non-crystalline HfO$_2$ carrying 6.7 OH per nm² of surface, surface Hf atom (bonded to 6 O, and to O of the adsorbate; 3.2 Å below the adsorbate-free surface's top heavy atom) beside reacted MeSO3H (split into CH3O3S (on Hf) and H (on O)), surface coverage 0.84 nm⁻²
functional: r2SCAN ΔSCF on r2SCAN+rVV10 geometries
remark: its lab check passed, but had no case like this; one small patch, and a learned potential made the glass; other products may be lower; less sure for a transition metal in a compound
Hf 4f7/2 CLS relative to the substrate component: 0.34 eV
Hf 4f7/2 initial-state shift vs. the substrate line: 0.24 eV
core-hole screening contribution to the Hf 4f7/2 BE shift relative to the substrate signal: 0.10 eV